DFT results

FeLi$_{4}$O$_{6}$Rh in C2 was studied in r2SCAN+U, where its m(Fe) equals 3.76 Bohr magnetons and its m(Rh) equals -0.73 Bohr magnetons.

Within r2SCAN+rVV10, Ac$_{3}$K$_{4}$S$_{8}$U in R$\bar{3}$m is found to have a Bader volume averaged over K sites of 21.6 Å^3, a Bader volume averaged over Ac sites of 25.0 Å^3, a Bader volume averaged over U sites of 22.4 Å^3 and a Bader volume averaged over S sites of 36.6 Å^3.

BaBi$_{4}$In$_{6}$ in P$\bar{6}$m2 was studied in r2SCAN+rVV10, where its width of the energy range where the principal components of Re ε differ in sign equals 0.00 eV and its mean interband ε″ (800–2500 nm) equals 51.

Within HSE06, FeSc2SnO6 in P1 is found to have a calculated minimum direct energy gap of 2.67 eV and a calculated band gap with SOC of 2.67 eV.

Within r2SCAN, RhW in P4/mmm is found to have a bulk modulus of 318 GPa.

InAlRuO6 in P-31c was studied in r2SCAN, where its principal EFG component V$_{zz}$ at the O site equals 5.13 ×10²¹ V/m², its EFG asymmetry parameter η at the O site equals 0.21, its modulus of the oxygen nuclear quadrupole coupling e²Qq/h equals 3.18 MHz and its highest pure quadrupole resonance frequency of oxygen equals 0.945 MHz.

Within r2SCAN, CNiRu$_{2}$Y in P4/mmm is found to have a product of resistivity and electron mean free path along the least favourable axis of 42.8 ×10⁻¹⁶ Ω m² and a spin polarization of the current of -35 %.

Within r2SCAN+rVV10, Cl$_{6}$Cs$_{5}$Rb in C2/m is found to have a Cs 5p PDOS per atom integrated over occupied states of 6.0, a VBM-referenced center of mass of the occupied Cs 5p partial DOS of -5.80 eV, a Rb 4p PDOS per atom integrated over occupied states of 6.0, a VBM-referenced center of mass of the occupied Rb 4p partial DOS of -8.28 eV, a Cl 3p PDOS per atom integrated over occupied states of 5.8 and a VBM-referenced center of mass of the occupied Cl 3p partial DOS of -0.27 eV.

Within HSE06, CrPS$_{2}$Se$_{2}$ in C2/m is found to have a calculated bandgap of 1.46 eV.

MgIn11 in P4/mmm was studied in r2SCAN, where its principal EFG component V$_{zz}$ at the Mg site equals 0.11 ×10²¹ V/m², its EFG asymmetry parameter η at the Mg site equals 0.00, its modulus of the magnesium nuclear quadrupole coupling e²Qq/h equals 0.537 MHz and its highest pure quadrupole resonance frequency of magnesium equals 0.161 MHz.

As$_{3}$In$_{2}$K$_{2}$ in P2$_{1}$/c was studied in r2SCAN+rVV10, where its ΔE$_{f}$ equals -0.57 eV atom⁻¹.

O$_{6}$Pb$_{2}$Pd in Pnnm was studied in r2SCAN, where its d$_{NN}$(Pd–O) equals 1.98 Å and its d$_{NN}$(Pb–O) equals 2.14 Å.

Within r2SCAN+rVV10, C$_{36}$H$_{36}$N$_{2}$O$_{3}$Zn in C2 is found to have a Bader volume averaged over N sites of 12.8 Å^3, a Bader volume averaged over H sites of 6.6 Å^3, a Bader volume averaged over Zn sites of 10.3 Å^3, a Bader volume averaged over C sites of 10.1 Å^3 and a Bader volume averaged over O sites of 14.6 Å^3.

Within r2SCAN, CoPt2 in Pnma is found to have a Co-projected spin moment magnitude from a calculation with spin-orbit coupling of 2.25 Bohr magnetons, a Pt-projected spin moment magnitude from a calculation with spin-orbit coupling of 0.35 Bohr magnetons and a total spin mag. moment incl. SO coupling of 2.80 μB per formula unit.

F$_{3}$Sn in Fm$\bar{3}$m was studied in GW (G0W0@r2SCAN), where its calculated bandgap equals 5.97 eV.

CuKPuS$_{3}$ in Cmcm was studied in r2SCAN, where its m(Cu) equals -0.11 Bohr magnetons and its m(Pu) equals 4.12 Bohr magnetons.